Cd7ZnS7Te (R3m), neutral S interstitial, 48-atom cell, from the pure elements
functional: DFT-PBEsol
remark: doubtful: the cell, or its vacuum, may be too small for this result
formation enthalpy: 0.73 eV